First-principles data

## A-La2O3, hafnium–nitrogen defect pair (HfLa–NO), charge -2, on the O site with 4 La at 2.37 to 2.45 Å
DFT-r2SCAN results
remark: such values missed their lab check
ΔEB(O 1s) w.r.t. perfect bulk (initial-state approx., 1 atom, 2.3 Å from defect center): 0.14 eV
initial-state chemical shift of the O 1s binding energy with respect to the defect-free host, averaged over 2 atoms located 2.6 Å from the center of the defect: 0.07 eV
ΔEB(O 1s) w.r.t. perfect bulk (initial-state approx., 1 atom, 3.0 Å from defect center): -0.02 eV
initial-state chemical shift of the O 1s binding energy with respect to the defect-free host, averaged over 2 atoms located 3.1 Å from the center of the defect: -0.42 eV
initial-state chemical shift of the O 1s binding energy with respect to the defect-free host, averaged over 2 atoms located 3.9 Å from the center of the defect: -0.21 eV
ΔEB(O 1s) w.r.t. perfect bulk (initial-state approx., 1 atom, 4.2 Å from defect center): -0.14 eV

## zircon-type HfSiO4, aluminum–titanium defect pair (AlSi–TiHf), charge -1
DFT-r2SCAN results
remark: such values missed their lab check
ΔEB(O 1s) w.r.t. perfect bulk (initial-state approx., 1 atom, 0.5 Å from defect center): -0.54 eV
ΔEB(O 1s) w.r.t. perfect bulk (initial-state approx., 1 atom, 2.3 Å from defect center): -0.35 eV
ΔEB(O 1s) w.r.t. perfect bulk (initial-state approx., 1 atom, 2.4 Å from defect center): -0.35 eV
ΔEB(O 1s) w.r.t. perfect bulk (initial-state approx., 1 atom, 2.7 Å from defect center): -0.34 eV
initial-state O 1s core-level binding energy shift relative to the pristine crystal, averaged over 2 atoms at 2.8 Å from the defect center (lower value of 2 inequivalent site types at that distance): -1.06 eV
initial-state O 1s core-level binding energy shift relative to the pristine crystal, averaged over 2 atoms at 2.8 Å from the defect center (higher value of 2 inequivalent site types at that distance): -0.18 eV

## monoclinic HfO2, magnesium–niobium defect pair (MgHf–NbHf), charge -1
DFT-r2SCAN results
remark: such values missed their lab check
ΔEB(O 1s) w.r.t. perfect bulk (initial-state approx., 1 atom, 1.2 Å from defect center): -0.14 eV
ΔEB(O 1s) w.r.t. perfect bulk (initial-state approx., 1 atom, 1.3 Å from defect center): 0.21 eV
ΔEB(O 1s) w.r.t. perfect bulk (initial-state approx., 1 atom, 2.4 Å from defect center): 0.45 eV
ΔEB(O 1s) w.r.t. perfect bulk (initial-state approx., 1 atom, 2.5 Å from defect center): -0.79 eV
O 1s binding energy shift from the defect-free crystal in the initial-state approximation, for one atom 2.7 Å from the defect centre (lower value of 2 site types at this distance): -0.49 eV
O 1s BE shift vs. defect-free bulk in the initial-state approximation (single atom 2.7 Å from the defect centre, higher-valued of 2 environments at this distance): -0.16 eV

## monoclinic ZrO2 (P2_1/c, monoclinic), yttrium–hydrogen defect pair (Y_Zr–H_i), charge 0
DFT-r2SCAN results
remark: such values missed their lab check
O 1s BE shift vs. defect-free bulk in the initial-state approximation (single atom 3.1 Å from the defect centre, higher-valued of 2 environments at this distance): 0.05 eV
ΔEB(O 1s) w.r.t. perfect bulk (initial-state approx., 1 atom, 3.2 Å from defect center): 0.11 eV
ΔEB(O 1s) w.r.t. perfect bulk (initial-state approx., 1 atom, 3.3 Å from defect center): -0.20 eV
ΔEB(O 1s) w.r.t. perfect bulk (initial-state approx., 1 atom, 3.5 Å from defect center): -0.09 eV
ΔEB(O 1s) w.r.t. perfect bulk (initial-state approx., 1 atom, 3.6 Å from defect center): -0.02 eV
ΔEB(O 1s) w.r.t. perfect bulk (initial-state approx., 1 atom, 4.7 Å from defect center): 0.15 eV

## alpha-Al2O3, calcium–copper defect pair (Ca_Al–Cu_i), charge 0
DFT-r2SCAN results
remark: such values missed their lab check
initial-state chemical shift of the O 1s binding energy with respect to the defect-free host, averaged over 3 atoms located 1.7 Å from the center of the defect: -0.30 eV
initial-state chemical shift of the O 1s binding energy with respect to the defect-free host, averaged over 3 atoms located 2.3 Å from the center of the defect: 0.34 eV
initial-state chemical shift of the O 1s binding energy with respect to the defect-free host, averaged over 3 atoms located 3.5 Å from the center of the defect: -0.88 eV
initial-state chemical shift of the O 1s binding energy with respect to the defect-free host, averaged over 3 atoms located 4.1 Å from the center of the defect: 0.45 eV
initial-state chemical shift of the O 1s binding energy with respect to the defect-free host, averaged over 2 atoms located 5.0 Å from the center of the defect: -0.36 eV

## hexagonal GeO2, vacancy–hydrogen defect pair (V_O–H_i), charge -1
DFT-r2SCAN results
remark: such values missed their lab check
ΔEB(O 1s) w.r.t. perfect bulk (initial-state approx., 1 atom, 0.1 Å from defect center): -0.81 eV
initial-state chemical shift of the Ge 2p binding energy with respect to the defect-free host, averaged over 2 atoms located 2.0 Å from the center of the defect: -0.62 eV
initial-state chemical shift of the O 1s binding energy with respect to the defect-free host, averaged over 2 atoms located 2.6 Å from the center of the defect: -0.81 eV
initial-state chemical shift of the O 1s binding energy with respect to the defect-free host, averaged over 2 atoms located 2.7 Å from the center of the defect: -0.89 eV
initial-state chemical shift of the Ge 2p binding energy with respect to the defect-free host, averaged over 2 atoms located 3.0 Å from the center of the defect: -0.80 eV
initial-state chemical shift of the O 1s binding energy with respect to the defect-free host, averaged over 2 atoms located 3.3 Å from the center of the defect: -0.39 eV

## HfZrO4 (Pc, monoclinic), fluorine–scandium defect pair (FO–ScHf), polar orthorhombic phase, Hf and Zr in alternate (001) planes, charge -2, on the O site with 2 Zr at 2.04 to 2.16 Å and 1 Hf at 2.13 Å
DFT-r2SCAN results
remark: such values missed their lab check
ΔEB(O 1s) w.r.t. perfect bulk (initial-state approx., 1 atom, 2.1 Å from defect center): -0.32 eV
ΔEB(O 1s) w.r.t. perfect bulk (initial-state approx., 1 atom, 2.2 Å from defect center): -0.37 eV
initial-state chemical shift of the O 1s binding energy with respect to the defect-free host, averaged over 2 atoms located 2.3 Å from the center of the defect: -0.43 eV
ΔEB(O 1s) w.r.t. perfect bulk (initial-state approx., 1 atom, 2.8 Å from defect center): -0.29 eV
ΔEB(O 1s) w.r.t. perfect bulk (initial-state approx., 1 atom, 3.0 Å from defect center): -0.38 eV
O 1s binding energy shift from the defect-free crystal in the initial-state approximation, for one atom 3.2 Å from the defect centre (lower value of 2 site types at this distance): -0.29 eV

## c-In2O3, aluminum–zirconium defect pair (AlIn–ZrIn), charge +1, on the In site with 6 O at 2.18 Å and the In site with 6 O at 2.13 to 2.23 Å
DFT-r2SCAN results
remark: such values missed their lab check
O 1s binding energy shift from the defect-free crystal in the initial-state approximation, for one atom 3.0 Å from the defect centre (lower value of 2 site types at this distance): 0.09 eV
O 1s BE shift vs. defect-free bulk in the initial-state approximation (single atom 3.0 Å from the defect centre, higher-valued of 2 environments at this distance): 0.39 eV
ΔEB(O 1s) w.r.t. perfect bulk (initial-state approx., 1 atom, 3.6 Å from defect center): 0.42 eV
initial-state chemical shift of the O 1s binding energy with respect to the defect-free host, averaged over 2 atoms located 3.7 Å from the center of the defect: 0.45 eV
ΔEB(O 1s) w.r.t. perfect bulk (initial-state approx., 1 atom, 3.8 Å from defect center): 0.03 eV
ΔEB(O 1s) w.r.t. perfect bulk (initial-state approx., 1 atom, 3.9 Å from defect center): 0.35 eV

## cubic Y2O3 (Ia-3, cubic), germanium–vacancy defect pair (GeY–VY), charge -2, on the Y site with 6 O at 2.28 Å and the Y site with 6 O at 2.25 to 2.33 Å
DFT-r2SCAN results
remark: such values missed their lab check
ΔEB(O 1s) w.r.t. perfect bulk (initial-state approx., 1 atom, 3.5 Å from defect center): 0.71 eV
ΔEB(O 1s) w.r.t. perfect bulk (initial-state approx., 1 atom, 3.8 Å from defect center): -1.20 eV
ΔEB(O 1s) w.r.t. perfect bulk (initial-state approx., 1 atom, 4.1 Å from defect center): -1.23 eV
ΔEB(O 1s) w.r.t. perfect bulk (initial-state approx., 1 atom, 4.2 Å from defect center): -1.21 eV